{"formula": "Au2AgZn(110) surface", "sg": "P4/mmm", "case": "4.2 Å thick", "xc": "DFT-PBEsol", "E_vac − EF [eV]": 4.7}
{"formula": "In4TeS3", "sg": "Pm", "case": "Se-on-Te substitution (Se_Te), 1/4 substitution", "xc": "DFT-HSE06", "theoretical largest gap near EF [eV]": 1.799, "theoretical energy gap between occupied and unoccupied states [eV]": 1.799}
{"formula": "AgAl", "sg": "R-3m", "case": "Sn-on-Al substitution (Sn_Al) (next to 3 Ag and 9 Al), 1/16 substitution", "xc": "DFT-PBEsol", "remark": "doubtful", "density of states within about 0.4 eV of the Fermi energy [states/eV per atom]": 0.286}
{"formula": "Mg2InGa", "sg": "P4/mmm", "xc": "DFT-PBEsol", "density of states within about 0.4 eV of the Fermi energy [states/eV per atom]": 0.372}